Calculated properties

r²SCAN run on Ca2Pd2P [C2/c] finished: mean Bader basin volume (Ca) = 13.6 Å³, mean Bader basin volume (Pd) = 23.7 Å³, mean Bader basin volume (P) = 24.4 Å³
r²SCAN run on InGa4Al [No. 12] finished: mean Bader basin volume (In) = 24.4 Å³, mean Bader basin volume (Ga) = 20.3 Å³, mean Bader basin volume (Al) = 13.7 Å³
r²SCAN run on Y2Pd4CuGa3 [P-4m2] finished: mean Bader basin volume (Y) = 15.8 Å³, mean Bader basin volume (Pd) = 21.2 Å³, mean Bader basin volume (Cu) = 14.7 Å³, mean Bader basin volume (Ga) = 16.0 Å³
r²SCAN run on La3RhSi2 [No. 62] finished: mean Bader basin volume (La) = 24.7 Å³, mean Bader basin volume (Rh) = 23.2 Å³, mean Bader basin volume (Si) = 29.8 Å³
r²SCAN run on Ca5YAu6 [No. 71] finished: mean Bader basin volume (Ca) = 13.8 Å³, mean Bader basin volume (Y) = 15.4 Å³, mean Bader basin volume (Au) = 32.7 Å³
r²SCAN+rVV10 run on KAuI2Br [No. 139] finished: mean Bader basin volume (K) = 26.9 Å³, mean Bader basin volume (Au) = 21.9 Å³, mean Bader basin volume (I) = 47.5 Å³, mean Bader basin volume (Br) = 39.6 Å³
r²SCAN+rVV10 run on C6H18Cl2N18O4Zn [No. 143] finished: mean Bader basin volume (Zn) = 9.5 Å³, mean Bader basin volume (C) = 6.4 Å³, mean Bader basin volume (O) = 15.9 Å³, mean Bader basin volume (N) = 12.9 Å³, mean Bader basin volume (H) = 3.7 Å³, mean Bader basin volume (Cl) = 19.2 Å³
r²SCAN run on RbUBS4 [No. 11] finished: mean Bader basin volume (Rb) = 28.3 Å³, mean Bader basin volume (U) = 19.3 Å³, mean Bader basin volume (B) = 3.8 Å³, mean Bader basin volume (S) = 28.2 Å³
r²SCAN run on Fr2KCuF6 [Fm-3m] finished: mean Bader basin volume (Fr) = 36.3 Å³, mean Bader basin volume (K) = 18.3 Å³, mean Bader basin volume (Cu) = 7.1 Å³, mean Bader basin volume (F) = 14.6 Å³
r²SCAN+rVV10 run on RbZnPS4 [No. 11] finished: mean Bader basin volume (Rb) = 28.4 Å³, mean Bader basin volume (Zn) = 13.5 Å³, mean Bader basin volume (P) = 10.2 Å³, mean Bader basin volume (S) = 30.9 Å³
r²SCAN run on Ti3Ni2Au [No. 164] finished: mean Bader basin volume (Ti) = 10.5 Å³, mean Bader basin volume (Ni) = 16.2 Å³, mean Bader basin volume (Au) = 21.9 Å³
r²SCAN+rVV10 run on C9H12N2O5 [P21] finished: mean Bader basin volume (C) = 6.2 Å³, mean Bader basin volume (H) = 4.7 Å³, mean Bader basin volume (O) = 16.2 Å³, mean Bader basin volume (N) = 13.0 Å³
r²SCAN run on Ba5Ga5As [No. 187] finished: mean Bader basin volume (Ba) = 29.8 Å³, mean Bader basin volume (Ga) = 25.4 Å³, mean Bader basin volume (As) = 50.2 Å³
r²SCAN run on ScMg4In5 [No. 123] finished: mean Bader basin volume (Sc) = 14.1 Å³, mean Bader basin volume (Mg) = 8.0 Å³, mean Bader basin volume (In) = 35.9 Å³
r²SCAN+rVV10 run on Ca2AcSnN [P4/mmm] finished: mean Bader basin volume (Ca) = 15.0 Å³, mean Bader basin volume (Ac) = 26.8 Å³, mean Bader basin volume (Sn) = 52.4 Å³, mean Bader basin volume (N) = 19.1 Å³
r²SCAN+rVV10 run on Nd2(XeF2)5(AsF6)6 [C2/m] finished: mean Bader basin volume (Nd) = 14.9 Å³, mean Bader basin volume (As) = 5.0 Å³, mean Bader basin volume (Xe) = 32.3 Å³, mean Bader basin volume (F) = 14.8 Å³